Calculated properties

PET-MAD-S 1.6 (machine-learned potential) predicts that hafnium monosulfide (HfS) (P6₃/mmc) has an ω_max(Γ) of the simulation cell of 368.6 1/cm.
PET-MAD-S 1.6 (machine-learned potential) predicts that Mo₅Ta (P2/m) has an ω_max(Γ) of the simulation cell of 229.9 1/cm.
r2SCAN predicts that KTlInBr3 (Imm2) has an ω_max(Γ) of the simulation cell of 126.5 1/cm and a KTl₂Br₃–KIn₂Br₃ mixing energy (Immm endmembers as reference) of 0.051 meV/atom.
PET-OMat-S (machine-learned potential) predicts that Ir₃Fe (P4/mmm) ((110) biaxial strain, ε = +1.2%) has an ω_max(Γ) of the simulation cell of 217.7 1/cm, a strain energy of 6.410 meV/atom and a half-trace of the in-plane stress tensor (compression negative) of 6.153 GPa.
r2SCAN+D3(BJ) gives TiHfSe₄ (C2/m) an ω_max(Γ) of the simulation cell of 296.1 1/cm.
PET-OMat-S (machine-learned potential) gives ZnCdSSe (Cm) an ω_max(Γ) of the simulation cell of 280.0 1/cm and a Cd₂SSe–Zn₂SSe mixing energy (Cm endmembers as reference) of 10.11 meV/atom.
HSE06 predicts that SnRhZrNa (F-43m) has an ω_max(Γ) of the simulation cell of 298.7 1/cm.
PBEsol predicts that InAsO4 (Cmmm) has an ω_max(Γ) of the simulation cell of 766.2 1/cm.
r2SCAN predicts that Rb₃KSeSO₆ (P3m1) has an ω_max(Γ) of the simulation cell of 954.2 1/cm.
r2SCAN gives Sn2Ge3Se2Te2S (Cm) an ω_max(Γ) of the simulation cell of 242.9 1/cm.
r2SCAN predicts that LiIrBiAsO6 (R3) has an ω_max(Γ) of the simulation cell of 662.9 1/cm.
PBEsol gives In₄GaAs₃N₂ (Imm2) an ω_max(Γ) of the simulation cell of 569.1 1/cm and a GaIn₄N₅–GaIn₄As₅ mixing energy (Imm2 endmembers as reference) of 103.6 meV/atom.
r2SCAN+D3(BJ) gives Y₂GeBrCl (C2/m) an ω_max(Γ) of the simulation cell of 236.1 1/cm and an Y₂GeCl₂–Y₂GeBr₂ mixing energy (P-3m1 endmembers as reference) of 0.818 meV/atom.
r2SCAN predicts that Cs₂AsNO₆ (Pmm2) has an ω_max(Γ) of the simulation cell of 1383 1/cm.
LDA predicts that lead(II) telluride (PbTe) (P6₃/mmc) has an ω_max(Γ) of the simulation cell of 109.4 1/cm.
r2SCAN+D3(BJ) predicts that InScSb₂Se₆ (Pm) has an ω_max(Γ) of the simulation cell of 259.0 1/cm and a ScSbSe₃–InSbSe₃ mixing energy (P21/m endmembers as reference) of 6.240 meV/atom.
r2SCAN gives nickel monoxide (NiO) (R-3m) (-2.25% [11-20] uniaxial strain) an ω_max(Γ) of the simulation cell of 524.4 1/cm, a maximum site-projected spin moment of 1.588 μB, a strain energy of 3.526 meV/atom and a tension-positive uniaxial stress of -5.558 GPa. Experiment gives unstrained NiO (rhombohedral, R-3m) an ordered moment of 2 μB (for Ni, neutron diffraction).
rVV10 predicts that AgNiC₄N₄ (Cmcm) has an ω_max(Γ) of the simulation cell of 2179 1/cm and a maximum site-projected spin moment of 0.513 μB.
MACE-MPA-0+D3(BJ) (machine-learned potential) gives AlBi₂Ca₂BO₈ (Cm) an ω_max(Γ) of the simulation cell of 1191 1/cm.
vdW-DF2 gives Ga₂InAlO₄F₄ (Amm2) an ω_max(Γ) of the simulation cell of 706.2 1/cm.
HSE06 predicts that AlB₃As₂P₂ (Fmm2) has an ω_max(Γ) of the simulation cell of 721.4 1/cm and a B₂AsP–Al₂AsP mixing energy (P-4m2 endmembers as reference) of 191.2 meV/atom.
HSEsol gives InNaRb₂Cl₄ (P2/m) an ω_max(Γ) of the simulation cell of 167.3 1/cm.
r2SCAN+D3(BJ) predicts that Hf₂H₄Se₃S (Cm) (remark: doubtful: the differences between the cells may be largely numerical noise or rounding) has an ω_max(Γ) of the simulation cell of 4357 1/cm.
HSE06 predicts that Cd₂Si₂PSbAs₂ (C2) has an ω_max(Γ) of the simulation cell of 459.2 1/cm and a Cd₂Si₂PAs₃–Cd₂Si₂PSb₃ mixing energy (C2 endmembers as reference) of 8.566 meV/atom.
PBEsol gives Pb2Sn2SeSTe2 (Pm) (remark: doubtful: differences from other cells or methods may come from unequal k-meshes, smearings or other settings) an ω_max(Γ) of the simulation cell of 158.2 1/cm.
PBEsol gives BiAlKH (P3m1) an ω_max(Γ) of the simulation cell of 1539 1/cm.
MACE-MPA-0 (machine-learned potential) gives Ni₅Pt (P2/m) an ω_max(Γ) of the simulation cell of 265.7 1/cm.
r2SCAN predicts that AuCaP (Cmcm) has an ω_max(Γ) of the simulation cell of 326.4 1/cm.
HSE06 predicts that Sn₂Pd (Fm-3m) has an ω_max(Γ) of the simulation cell of 163.9 1/cm.
r2SCAN gives TlNa₂KBr₂Cl₂ (P2/m) an ω_max(Γ) of the simulation cell of 185.8 1/cm and a KNa₂TlCl₄–KNa₂TlBr₄ mixing energy (P2/m endmembers as reference) of 11.03 meV/atom.
r2SCAN gives BaC2N2S2 (C2/c) an ω_max(Γ) of the simulation cell of 2098 1/cm.
r2SCAN predicts that Rb4Li4Te3Se (I4mm) has an ω_max(Γ) of the simulation cell of 333.5 1/cm and a RbLiTe–RbLiSe mixing energy (P4/nmm endmembers as reference) of 8.723 meV/atom.